First-principles data

crystal  symmetry  case  functional  result
Cu6As  P6_3/m  -  DFT (r2SCAN)  shear modulus G 40 GPa; modulus of elasticity 110 GPa
Ge3Te2O12  P2_13  -  DFT (r2SCAN)  self-trapping energy for holes 0.91 eV; hole polaron level above the VBM 2.28 eV; O-centered hole polaron level depth 2.28 eV
cuspidine-type Al2Gd4O9  -  -  DFT (r2SCAN)  formation energy -3.6 eV per atom
FeKSiO4  Cc  -  r2SCAN+U  volumetric mass density 2.91 g cm⁻³; decomposition energy (negative if stable) -13 meV atom⁻¹
BiSr3N  Pm-3m  v_Sr^0 defect, Sr-rich  DFT (r2SCAN)  formation energy 2.6 eV
ThTeS  Pnma  (101)-oriented surface  DFT (r2SCAN)  specific surface energy 0.6 J/m^2
Al11Cu12TlTe12S12  P1  -  B3LYP  cell volume per atom 24 A^3/atom
Ta3KO8  Cmcm  -  hybrid DFT (HSE06)  theoretical energy gap 4.7 eV